## beta-Ga2O3 (C2/m), As on Ga's site, on the Ga site with 4 O neighbours at a mean 1.84 Å, net spin 0 μB at charge +2 and 1 μB at charge +1
HISS results
remark: one charge is never the lowest (negative U); from an extrapolated curve; such barriers missed their lab check, and real ones can be far lower
classical electron-capture energy barrier from the crossing of the configuration-coordinate curves, initial charge +2: 0.24 eV
Marcus electron-capture barrier, q = +2: 0.23 eV

## zinc-blende GaAs (F-43m), defect pair of C at the As position and an As-site vacancy, total spin moment of 1 μB in the +1 charge state and 0 μB in the 0 charge state
r2SCAN meta-GGA results
remark: one charge is never the lowest (negative U); one vibration describes it poorly; one charge would lose its carrier to a band; such barriers missed their lab check, and real ones can be far lower
classical electron-capture energy barrier from the crossing of the configuration-coordinate curves, initial charge +1: 0.35 eV
classical barrier to hole trapping by the defect in charge state 0, from configuration-coordinate curves: 0.25 eV

## hexagonal La2O3 (P-3m1), N at the O position, total spin moment of 1 μB in the +6 charge state and 0 μB in the +5 charge state, with a metastable structure in the +5 charge state
HSE06 hybrid DFT results
remark: it has rearranged away from the named sites; one charge is never the lowest (negative U); an unsure charge correction; the host also self-traps holes; such barriers missed their lab check, and real ones can be far lower
classical barrier to hole trapping by the defect in charge state +5, from configuration-coordinate curves: 0.13 eV

## 4H-SiC, defect pair of a C antisite on the Si site and F at the C position, Si at the h site, C at the k site, total moment 0 μB for q = +3 and 1 μB for q = +2, metastable geometry for q = +3
DD-r²SCAN results
remark: such barriers missed their lab check, and real ones can be far lower
classical barrier to hole trapping by the defect in charge state +2, from configuration-coordinate curves: 0.17 eV
Marcus barrier height for hole trapping at the defect with charge +2: 0.20 eV